Simulation summary

CoNi2 (space group Pnma, orthorhombic) | r²SCAN | avg. Bader vol. (Co): 10.3 Å³ | avg. Bader vol. (Ni): 10.7 Å³
DyCo3Ga2 (space group P6/mmm, hexagonal) | r²SCAN | avg. Bader vol. (Dy): 16.0 Å³ | avg. Bader vol. (Co): 14.0 Å³ | avg. Bader vol. (Ga): 15.1 Å³
Ac2Cu2O5 (space group C2/m, monoclinic) | r²SCAN+U | avg. Bader vol. (Cu): 12.8 Å³ | avg. Bader vol. (Ac): 21.2 Å³ | avg. Bader vol. (O): 14.0 Å³
Ba4O3F2 (space group C2/m, monoclinic) | r²SCAN | avg. Bader vol. (Ba): 26.0 Å³ | avg. Bader vol. (O): 19.1 Å³ | avg. Bader vol. (F): 17.8 Å³
RbK3Br4 (space group Cmmm) | r²SCAN+rVV10 | avg. Bader vol. (Rb): 28.6 Å³ | avg. Bader vol. (K): 22.3 Å³ | avg. Bader vol. (Br): 48.4 Å³
Sr2Au2Zn (space group Immm) | r²SCAN | avg. Bader vol. (Sr): 20.6 Å³ | avg. Bader vol. (Au): 33.6 Å³ | avg. Bader vol. (Zn): 22.8 Å³
Eu2CmTaO6 (space group P2_1/c, monoclinic) | r²SCAN | avg. Bader vol. (Eu): 17.8 Å³ | average Bader volume of Cm: 16.9 Å³ | avg. Bader vol. (Ta): 9.1 Å³ | avg. Bader vol. (O): 13.8 Å³
La2SnSi2 (space group P4/mbm) | r²SCAN | avg. Bader vol. (La): 23.5 Å³ | avg. Bader vol. (Sn): 31.1 Å³ | avg. Bader vol. (Si): 25.1 Å³